Compound  Space group  Case  Method  Remark  Result
CdBaGe  P63/mmc, hexagonal  r2SCAN-relaxed structure  r2SCAN + Boltzmann transport with a constant mean free path  this method missed its lab check; its Fermi surface is small, so slight doping could change this greatly; the mean Hall coefficient's sign depends on the scattering that is assumed; the bands' parts of the mean Hall coefficient nearly cancel, so unequal scattering could change even its sign; so anisotropic that a polycrystal's value can lie far from the mean  ordinary low-field Hall coefficient RH for B ∥ a at 295 K (negative for electrons) -96.0 ×10⁻¹⁰ m³/C; ordinary weak-field Hall coefficient at 295 K with the field along the c axis (negative for electron-like carriers) 57.0 ×10⁻¹⁰ m³/C; ordinary RH at 295 K (low-field limit, directional average, negative if electron-like) -45.0 ×10⁻¹⁰ m³/C
Cu4TlSe3  P4/mmm, tetragonal  r2SCAN-relaxed structure  r2SCAN + spin-orbit coupling + Boltzmann transport with a constant relaxation time  the same calculation in r2SCAN missed its lab check on Hall coefficients for a constant mean free path; the mean Hall coefficient's sign depends on the scattering that is assumed; so anisotropic that a polycrystal's value can lie far from the mean  ordinary low-field Hall coefficient RH for B ∥ a at 295 K (negative for electrons) -4.15 ×10⁻¹⁰ m³/C; ordinary weak-field Hall coefficient at 295 K with the field along the c axis (negative for electron-like carriers) 3.22 ×10⁻¹⁰ m³/C; ordinary RH at 295 K (low-field limit, directional average, negative if electron-like) -1.69 ×10⁻¹⁰ m³/C
Pd2LuGe  Pnma, orthorhombic  structure relaxed with r2SCAN, axes chosen so that a > b > c  LAK + Boltzmann transport with a constant relaxation time  the same calculation in r2SCAN missed its lab check on Hall coefficients for a constant mean free path  ordinary low-field Hall coefficient RH for B ∥ a at 295 K (negative for electrons) -12.2 ×10⁻¹⁰ m³/C; ordinary RH (B ∥ b, B → 0, 295 K) -3.76 ×10⁻¹⁰ m³/C; ordinary weak-field Hall coefficient at 295 K with the field along the c axis (negative for electron-like carriers) -7.97 ×10⁻¹⁰ m³/C; ordinary RH at 295 K (low-field limit, directional average, negative if electron-like) -7.98 ×10⁻¹⁰ m³/C
Heusler InAu2Sc  -  r2SCAN-relaxed structure  r2SCAN + spin-orbit coupling + Boltzmann transport with a constant mean free path  the same calculation in r2SCAN missed its lab check; the mean Hall coefficient's sign depends on the scattering that is assumed  ordinary RH at 295 K (low-field limit, negative if electron-like) -0.299 ×10⁻¹⁰ m³/C
sudburyite (PdSb)  P63/mmc, hexagonal  -  RPBE + Boltzmann transport with electron-phonon scattering  the same calculation in r2SCAN missed its lab check on Hall coefficients for a constant mean free path  ordinary low-field Hall coefficient RH for B ∥ a at 295 K (negative for electrons) -1.25 ×10⁻¹⁰ m³/C; ordinary weak-field Hall coefficient at 295 K with the field along the c axis (negative for electron-like carriers) -1.89 ×10⁻¹⁰ m³/C; ordinary RH at 295 K (low-field limit, directional average, negative if electron-like) -1.46 ×10⁻¹⁰ m³/C; phonon-limited μH at 295 K (from directional averages) 9.1 cm² V⁻¹ s⁻¹
In2Ca  P63/mmc, hexagonal  r2SCAN-relaxed structure  r2SCAN + spin-orbit coupling + Boltzmann transport with a constant mean free path  the same calculation in r2SCAN missed its lab check; the mean Hall coefficient's sign depends on the scattering that is assumed; so anisotropic that a polycrystal's value can lie far from the mean  ordinary low-field Hall coefficient RH for B ∥ a at 295 K (negative for electrons) -3.44 ×10⁻¹⁰ m³/C; ordinary weak-field Hall coefficient at 295 K with the field along the c axis (negative for electron-like carriers) -14.5 ×10⁻¹⁰ m³/C; ordinary RH at 295 K (low-field limit, directional average, negative if electron-like) -7.12 ×10⁻¹⁰ m³/C
GaNiY  Pnma, orthorhombic  after r2SCAN structural relaxation, unit cell with b < a < c  r2SCAN + spin-orbit coupling + Boltzmann transport with a constant mean free path  the same calculation in r2SCAN missed its lab check; a component's sign depends on the scattering that is assumed  ordinary low-field Hall coefficient RH for B ∥ a at 295 K (negative for electrons) -1.76 ×10⁻¹⁰ m³/C; ordinary RH (B ∥ b, B → 0, 295 K) -6.17 ×10⁻¹⁰ m³/C; ordinary weak-field Hall coefficient at 295 K with the field along the c axis (negative for electron-like carriers) -0.618 ×10⁻¹⁰ m³/C; ordinary RH at 295 K (low-field limit, directional average, negative if electron-like) -2.85 ×10⁻¹⁰ m³/C
Pd2PbBi  Cmc21  r2SCAN structure, axes b < a < c  r2SCAN + spin-orbit coupling + Boltzmann transport with a constant relaxation time  the same calculation in r2SCAN missed its lab check on Hall coefficients for a constant mean free path; a component's sign depends on the scattering that is assumed  ordinary low-field Hall coefficient RH for B ∥ a at 295 K (negative for electrons) -3.95 ×10⁻¹⁰ m³/C; ordinary RH (B ∥ b, B → 0, 295 K) 2.02 ×10⁻¹⁰ m³/C; ordinary weak-field Hall coefficient at 295 K with the field along the c axis (negative for electron-like carriers) -1.02 ×10⁻¹⁰ m³/C; ordinary RH at 295 K (low-field limit, directional average, negative if electron-like) -0.984 ×10⁻¹⁰ m³/C
In3Ir  Pnma, orthorhombic  relaxed using the r2SCAN functional, c the shortest axis and b the longest  r2SCAN + Boltzmann transport with a constant relaxation time  this method missed its lab check on Hall coefficients for a constant mean free path  ordinary low-field Hall coefficient RH for B ∥ a at 295 K (negative for electrons) 2.21 ×10⁻¹⁰ m³/C; ordinary RH (B ∥ b, B → 0, 295 K) 2.94 ×10⁻¹⁰ m³/C; ordinary weak-field Hall coefficient at 295 K with the field along the c axis (negative for electron-like carriers) 5.42 ×10⁻¹⁰ m³/C; ordinary RH at 295 K (low-field limit, directional average, negative if electron-like) 3.52 ×10⁻¹⁰ m³/C
Ag2Ba  P6/mmm, hexagonal  r2SCAN-relaxed structure  PBEsol + Boltzmann transport with a constant mean free path  the same calculation in r2SCAN missed its lab check  ordinary low-field Hall coefficient RH for B ∥ a at 295 K (negative for electrons) -7.68 ×10⁻¹⁰ m³/C; ordinary weak-field Hall coefficient at 295 K with the field along the c axis (negative for electron-like carriers) -7.17 ×10⁻¹⁰ m³/C; ordinary RH at 295 K (low-field limit, directional average, negative if electron-like) -7.51 ×10⁻¹⁰ m³/C
Pd3YS4  Pm-3n, cubic  r2SCAN-relaxed structure  r2SCAN + Boltzmann transport with a constant mean free path  this method missed its lab check; the mean Hall coefficient's sign depends on the scattering that is assumed; the bands' parts of the mean Hall coefficient nearly cancel, so unequal scattering could change even its sign  ordinary RH at 295 K (low-field limit, negative if electron-like) 2.10 ×10⁻¹⁰ m³/C
BaAl2Ge2  I4/mmm  r2SCAN structure  LAK + Boltzmann transport with a constant relaxation time  the same calculation in r2SCAN missed its lab check on Hall coefficients for a constant mean free path  ordinary low-field Hall coefficient RH for B ∥ a at 295 K (negative for electrons) 5.84 ×10⁻¹⁰ m³/C; ordinary weak-field Hall coefficient at 295 K with the field along the c axis (negative for electron-like carriers) 3.04 ×10⁻¹⁰ m³/C; ordinary RH at 295 K (low-field limit, directional average, negative if electron-like) 4.90 ×10⁻¹⁰ m³/C
thiospinel Co2NiS4  -  r2SCAN-relaxed structure  r2SCAN + Boltzmann transport with a constant relaxation time  this method missed its lab check on Hall coefficients for a constant mean free path  ordinary RH at 295 K (low-field limit, negative if electron-like) -0.812 ×10⁻¹⁰ m³/C
BiZr  Cmcm, orthorhombic  structure optimized with r2SCAN, axes chosen so that c > b > a  PBEsol + Boltzmann transport with a constant mean free path  the same calculation in r2SCAN missed its lab check  ordinary low-field Hall coefficient RH for B ∥ a at 295 K (negative for electrons) -0.891 ×10⁻¹⁰ m³/C; ordinary RH (B ∥ b, B → 0, 295 K) 7.12 ×10⁻¹⁰ m³/C; ordinary weak-field Hall coefficient at 295 K with the field along the c axis (negative for electron-like carriers) 8.24 ×10⁻¹⁰ m³/C; ordinary RH at 295 K (low-field limit, directional average, negative if electron-like) 4.82 ×10⁻¹⁰ m³/C
GaAuMg  P-62m, hexagonal  r2SCAN-relaxed structure  r2SCAN + Boltzmann transport with a constant mean free path  this method missed its lab check; the mean Hall coefficient's sign depends on the scattering that is assumed; the bands' parts of the mean Hall coefficient nearly cancel, so unequal scattering could change even its sign  ordinary low-field Hall coefficient RH for B ∥ a at 295 K (negative for electrons) -0.436 ×10⁻¹⁰ m³/C; ordinary weak-field Hall coefficient at 295 K with the field along the c axis (negative for electron-like carriers) 0.294 ×10⁻¹⁰ m³/C; ordinary RH at 295 K (low-field limit, directional average, negative if electron-like) -0.193 ×10⁻¹⁰ m³/C
La3PbC  Pm-3m  r2SCAN structure  HSE06 + Boltzmann transport with a constant mean free path  the same calculation in r2SCAN missed its lab check  ordinary RH at 295 K (low-field limit, negative if electron-like) -8.21 ×10⁻¹⁰ m³/C